Simulation summary

When orthorhombic CsCuO₂ [Cmcm, no. 63] (+1.5% biaxial strain in the (001) plane, other dimensions held) is calculated with PET-MAD-S 1.6 (machine-learned potential), the ΔE vs. the undeformed cell is 2.169 meV per atom and the mean biaxial stress (tension positive) is 1.041 GPa.
We ran PET-OMAD-S (machine-learned potential) on LuNi₂ Laves phase [Fd3̄m, no. 227] (-1.6% uniaxial strain along [001]) and found that its ΔE vs. the undeformed cell is 1.387 meV per atom and its σ (uniaxial, tension positive) is -1.960 GPa.